Q: What does r²SCAN give for Cd2SeTe (P-4m2)?
A: The bulk modulus is 46 GPa.

Task: estimate the MACE-MPA-0 (machine-learned potential) result for Mn2CoNiSb2 (R3m).
Answer: bulk modulus 109 GPa

Q: What does PET-OMAD-S (machine-learned potential) give for Ti2VCN2 (P3m1)?
A: The bulk modulus is 276 GPa.

Q: What does PET-OMAD-S (machine-learned potential) give for Zr2In3Al3 (P-4m2)?
A: The bulk modulus is 92 GPa.

Q: What does Stillinger-Weber (force field) give for Hg4CdSeTe4 (R3m)?
A: The bulk modulus is 44 GPa.

Task: estimate the SevenNet-0 (machine-learned potential) result for Th2Al (I4/mcm).
Answer: bulk modulus 72 GPa

Q: What does PBE give for Al3Ag (Pm-3m)?
A: The bulk modulus is 81 GPa.

Experiment gives Fe (Im-3m) at ambient pressure a bulk modulus of 169.8 GPa (293 K, soft iron).
Task: estimate the r²SCAN result for bcc Fe (Im-3m) (at 2 GPa).
Answer: bulk modulus 190 GPa

Task: estimate the PET-OMat-S (machine-learned potential) result for Ru2IrNiSi8 (P2/m).
Answer: bulk modulus 162 GPa

Q: What does rigid-ion Morse (force field) give for Ba2SrZr3O9 (P4/mmm)?
A: The bulk modulus is 181 GPa.

Task: estimate the PBE result for CdHg2ZnTe4 (Pmm2).
Answer: bulk modulus 36 GPa

Task: estimate the PBE result for Al5P4As (R3m).
Answer: bulk modulus 79 GPa

Q: What does PET-OMat-S (machine-learned potential) give for WTeMoO9 (P2/m)?
A: The bulk modulus is 152 GPa.

In experiments on Si (Ia-3), the bulk modulus is 117 GPa (Si-III (bc8), pressure derivative fixed at 5, compression).
Q: What does GFN1-xTB (tight binding) give for BC8 silicon?
A: The bulk modulus is 71 GPa.

Task: estimate the GFN1-xTB (tight binding) result for In6N5P (P3m1).
Answer: bulk modulus 71 GPa

Measurements on KMgF3 (Pm-3m) find a bulk modulus of 75 GPa (cubic perovskite, adiabatic).
Task: estimate the PBE+D3(BJ) result for perovskite KMgF3 (Pm-3m).
Answer: bulk modulus 73 GPa

Measurements on ScAlO3 (orthorhombic perovskite, Pnma) find a bulk modulus of 232 GPa (298 K).
Task: estimate the MACE-MPA-0+D3(BJ) (machine-learned potential) result for scandium aluminate (R32).
Answer: bulk modulus 198 GPa

Q: What does r²SCAN give for YIn3 (Pm-3m) (using the YTl3 cell parameters)?
A: The bulk modulus is 42 GPa.

Q: What does PBE give for CsCl-type ScAl?
A: The bulk modulus is 76 GPa.

Q: What does PET-OMAD-S (machine-learned potential) give for GaBAsSb (R3m)?
A: The bulk modulus is 79 GPa.

Task: estimate the PBE result for Hg4Te3Se (P-43m).
Answer: bulk modulus 36 GPa

Task: estimate the PET-OMat-S (machine-learned potential) result for La4Ga2N5 (C2/m).
Answer: bulk modulus 90 GPa

Q: What does optB88-vdW give for HfTiC2 (P4/mmm)?
A: The bulk modulus is 239 GPa.

Task: estimate the GFN1-xTB (tight binding) result for SnGeSi6 (R3m).
Answer: bulk modulus 82 GPa